Calculated properties

## rhombohedral Sn3O (R-3c, No. 167)
PBE results
density of states N(E) averaged over approximately EF ± 0.2 eV: 0.583 states/eV per atom

## orthorhombic MgCuSn2H6 (Amm2, No. 38)
SCAN results
density of states N(E) averaged over approximately EF ± 0.2 eV: 0.132 states/eV per atom

## monoclinic Pd3CoB4 (Pm, No. 6)
PBEsol results
density of states N(E) averaged over approximately EF ± 0.2 eV: 0.425 states/eV per atom

## NiAs-type PtBi (P63/mmc)
PBE results
density of states N(E) averaged over approximately EF ± 0.2 eV: 0.482 states/eV per atom
mean Fermi velocity ⟨vF⟩: 8.703 10⁵ m/s
Hill shear modulus: 29.69 GPa
Hill Young's modulus EH: 81.50 GPa
elastic constant C11: 137.5 GPa
elastic constant C12: 94.05 GPa

## CdI2-type TiTe2, at 2 gigapascals
LDA results
density of states N(E) averaged over approximately EF ± 0.2 eV: 0.481 states/eV per atom
mean Fermi velocity ⟨vF⟩: 4.719 10⁵ m/s

## Re2SSe3 (P3m1)
LDA results
density of states N(E) averaged over approximately EF ± 0.2 eV: 0.665 states/eV per atom

## C15 MgCu2, at 5 gigapascals
PBEsol results
density of states N(E) averaged over approximately EF ± 0.2 eV: 0.408 states/eV per atom
melting point: 1281 K
experiment: MgCu2 (Fd-3m) at ambient pressure: melting point = 819 °C (thermal analysis)

## Ag2CuSn (Pmn21), +1.6% biaxial strain in the (100) plane, other dimensions held
PBEsol results
density of states N(E) averaged over approximately EF ± 0.2 eV: 0.282 states/eV per atom
strain energy per atom: 5.484 meV atom⁻¹
average in-plane stress (tensile positive): 3.282 GPa

## ZrTiSe4 (P-4m2)
LDA results
remark: doubtful
density of states N(E) averaged over approximately EF ± 0.2 eV: 0.153 states/eV per atom

## InAl2 (I4/mmm), at 12 GPa
PBEsol results
density of states N(E) averaged over approximately EF ± 0.2 eV: 0.397 states/eV per atom

## fcc Au
WC+SOC results
remark: doubtful
density of states N(E) averaged over approximately EF ± 0.2 eV: 0.302 states/eV per atom

## trigonal TaReS2Te2 (P3m1, No. 156), ε_biax = +1.5% in the (0001) plane
PBE+D3(BJ) results
density of states N(E) averaged over approximately EF ± 0.2 eV: 0.825 states/eV per atom
strain energy per atom: 3.779 meV atom⁻¹
average in-plane stress (tensile positive): 1.931 GPa

## Sr2HfRuO6 (I4/m)
RPBE results
density of states N(E) averaged over approximately EF ± 0.2 eV: 0.289 states/eV per atom
spin polarization near EF: -99.25 %
max. atomic spin moment ms: 1.372 Bohr magnetons

## B2 PdAl
PBEsol results
density of states N(E) averaged over approximately EF ± 0.2 eV: 0.321 states/eV per atom
mean Fermi velocity ⟨vF⟩: 9.762 10⁵ m/s

## tetragonal Fe5Pd2PtNi2 (P4mm, No. 99)
PBEsol results
density of states N(E) averaged over approximately EF ± 0.2 eV: 0.713 states/eV per atom
spin polarization near EF: -52.74 %
max. atomic spin moment ms: 2.886 Bohr magnetons

## orthorhombic Au2CuIn (Pmmm, No. 47)
rev-vdW-DF2 results
density of states N(E) averaged over approximately EF ± 0.2 eV: 0.297 states/eV per atom
mean Fermi velocity ⟨vF⟩: 11.27 10⁵ m/s